| compound | method | remark | harmonic cV at 500 K [J g⁻¹ K⁻¹] | harmonic cV at 600 K [J g⁻¹ K⁻¹] |
|---|---|---|---|---|
| glassy Ti30.3Si3O66.7 | r2SCAN+rVV10 | a learned potential made the glass | 0.832 | 0.866 |